DFT results

DFT (PBEsol) predicts that PtRu in P4/mmm (under -1.6% of biaxial strain in the (001) plane) has a D(E) averaged from about 0.4 eV below to about 0.4 eV above EF of 1.293 states/eV per atom. DFT (PBE) gives Ta2BP in R-3m a D(E) averaged from about 0.2 eV below to about 0.2 eV above EF of 0.372 states/eV per atom and an avg. Fermi velocity vF of 4.510 10⁵ m/s. DFT (PBEsol) predicts that the (001) ReW2 surface in Fmmm (13.2 Å film) (remark: doubtful: it includes the strain energy of another functional's geometry) has an E_surf of 3.68 J/m^2. DFT (PBEsol) predicts that a (10-10) slab of CdTe (about 12 Å thick, with Se for the outermost Te) has an electron affinity of 4.38 eV. AM05 predicts that the (001) β-TaNO surface in P2_1/c (5.1 Å film) has an ionisation energy of 6.64 eV. BLYP predicts that the (100) BaSi surface in Cmcm (12.3 Å film) (remark: doubtful: it includes the strain energy of another functional's geometry) has an E_surf of 0.78 J/m^2. DFT (PBE) predicts that Si4Sn3Ge in Fmm2 has a compression modulus of 58 GPa. DFT (PBE) gives SnSi4C5 in I-4m2 a lattice parameter a of 3.187 angstrom, a unit-cell edge length c of 22.70 angstrom, a ρ_calc of 4.192 g cm⁻³, a mean NN distance of 1.934 angstrom and an average distance between Sn and its 4 nearest neighbours of 2.135 angstrom. DFT (PBEsol) gives the neutral F interstitial (F_{i}) in Si5C in Imm2 (30-atom cell) a D(E) averaged from about 0.4 eV below to about 0.4 eV above EF of 0.123 states/eV per atom. DFT (r2SCAN) gives Pb3HgNa4Li8 in Pm-3m an atomic volume of 21.1 Å³/atom. DFT (PBEsol) gives MgCuSb in I-4m2 (under -1.5% of biaxial strain in the (001) plane) a lattice parameter a of 4.295 angstrom and a unit-cell edge length c of 6.250 angstrom. DFT (PBEsol) gives Cd3ZnP8 in C222 an average distance between Zn and its 4 nearest neighbours of 2.433 angstrom.